B3 aluminum antimonide, Pt on the Al site (Pt<sub>Al</sub>), 1 of 27 replaced | DFT (r2SCAN) (remark: doubtful) | ΔE<sub>sub</sub>: 1.34 eV
NbLaBa<sub>2</sub>O<sub>6</sub> (space group C2/m, no. 12), S on the O site (S<sub>O</sub>) (5-fold site), 1 of 24 replaced | DFT (PBEsol) | ΔE<sub>sub</sub>: 2.95 eV
Al<sub>5</sub>In<sub>3</sub>P<sub>8</sub> (space group R3m, no. 160), Sb on the P site (Sb<sub>P</sub>) (site 1 of 8), 1 of 24 replaced | DFT (PBEsol) | ΔE<sub>sub</sub>: 1.19 eV
SnCdAg<sub>2</sub>Se<sub>4</sub> (space group Pm, no. 6), Al on the Cd site (Al<sub>Cd</sub>), 1 of 4 replaced | hybrid DFT (HSE06) (remark: doubtful: it includes the strain energy of another functional's geometry) | ΔE<sub>sub</sub>: -1.31 eV
PtTiS<sub>3</sub>Se (space group P3m1, no. 156), Sb on the S site (Sb<sub>S</sub>) (site 3 of 3), 1 of 12 replaced | HSE06+D3(BJ) | ΔE<sub>sub</sub>: 2.31 eV
famatinite-type Cu<sub>3</sub>SbSe<sub>4</sub>, As on the Sb site (As<sub>Sb</sub>), 1 of 4 replaced | BEEF-vdW | ΔE<sub>sub</sub>: 0.35 eV
AlPt<sub>2</sub>Mg (space group I4/mmm, no. 139), In on the Mg site (In<sub>Mg</sub>), 1 of 8 replaced | PET-MAD-S 1.6 (machine-learned potential) | ΔE<sub>sub</sub>: 1.46 eV
CuZr<sub>2</sub>Hf (space group P4/mmm, no. 123), Ta on the Hf site (Ta<sub>Hf</sub>), 1 of 8 replaced | hybrid DFT (HSE06) | ΔE<sub>sub</sub>: 0.28 eV